bare a-Al<sub>2</sub>O<sub>3</sub> surface, O atom (bonded to C) of intact adsorbed CO, coverage 0.90 per nm²; HSE06 ΔSCF on r²SCAN+rVV10 geometries (remark: one small patch, and a learned potential made the glass; less sure, as electrons probably drifted into a level that the hole pulls down); core-level O 1s binding energy (from the vacuum level of the adsorbate-free surface, calibrated to one measured line) 541.93 eV; core-level O 1s binding-energy shift (relative to the substrate's own line) 5.10 eV
hydroxylated bixbyite In2O3(111), with 3.4 bridging OH per nm², C atom (in CH4GaO; bonded to 3 H and Ga) of the adsorbed product of the step O-GaMe2* + H2O → O-GaMe(OH)* + CH4 (earlier: GaMe3 binds at O-H and loses Me as CH4), coverage 0.56 per nm²; r²SCAN+rVV10 (remark: the product may have lower forms); bond length C-H 1.09 Å; bond length C-Ga 1.94 Å; height above the adsorbate-free surface's top heavy atom 2.5 Å
O-deficient site (V_O) with added S close to the a-Al<sub>2</sub>O<sub>3</sub>/a-InGaZnO<sub>4</sub> interface, 0.6 Å into the amorphous Al2O3 from interface 1; HSE06 (remark: one site in one model; a metastable level; the passivant doesn't stay bonded at the defect; includes a wider rearrangement of the stack; an unsure charge correction; its depth differs with its charge; this method missed its lab check); transition level above valence band of amorphous InGaZnO4 (+6/+5) 1.96 eV
monoclinic HfO2 (P21/c), S on O's site next to Ta on Hf's site, in its lowest form at each charge; r²SCAN (remark: the supercell may bias an open shell's anisotropy; not checked against measurements); slope of the formation energy with tensile biaxial strain in the (001) plane (charge -1, Fermi level at the valence band top) -284 meV/%; slope of the formation energy with tensile strain under uniaxial stress along [100] (charge -1, Fermi level at the valence band top) -73 meV/%
InAlP2 (P-4m2) with Sn on 3.12% of the Al sites (3.4×10²⁰ cm⁻³), ordered alloy, periodic array of neutral dopants, at the undoped r2SCAN lattice, no spin-orbit coupling; LAK on r²SCAN geometries (remark: not checked against measurements; other states lie between the host-like edges); computed change in the band gap on doping (between the host-like band edges) -0.006 eV
the reaction Ti(cyclo[CCHCHCHCH])Cl3* → TiCl3* + cyclo[CCHCHCHCH]* on Si/Ti-terminated Ti5Si3(0001); harmonic transition-state theory on RPBE//rev-vdW-DF2 (remark: the program warned about an electronic state); log10 of the backward rate constant in s⁻¹ (300 °C, per site at unit coverages) 4.0
low quartz SiO<sub>2</sub>(10-10) with 7.6 vicinal silanols per square nanometre, etch step (*O)Si(OH)3 + H2O(g) → *OH + Si(OH)4(g) (H2O breaking the last Si-O back bond, with a neighbouring group of the surface as the proton's relay; once the site has reacted with 2 H2O), 1.31 nm² cell; transition-state theory on HSE06-D3(BJ)//r²SCAN+rVV10 (remark: r2SCAN+rVV10 missed its lab check on barriers); log10 of the rate of crossing the barrier in s⁻¹ (from the gas at 1 Torr, per free site, 250 °C) -11.0; log10 of the rate of crossing the barrier in s⁻¹ (from the gas at 1 Torr, per free site, 600 °C) -6.1; log10 of the rate constant of crossing the barrier in s⁻¹ (from the adsorbed state, 25 °C) -20.6; log10 of the rate constant of crossing the barrier in s⁻¹ (from the adsorbed state, 250 °C) -6.4; log10 of the rate constant of crossing the barrier in s⁻¹ (from the adsorbed state, 600 °C) 1.1
wurtzite Zn0.67Mg0.33O with Si on 2.08% of the cation sites and compensating vacancies on 2.08% of the cation sites, stress-free, one quasi-random Zn30Mg16SiO48 cell; PBEsol (remark: the same calculation in r2SCAN+rVV10 missed its lab check); optical permittivity perpendicular to c 4.04; optical permittivity along c 4.13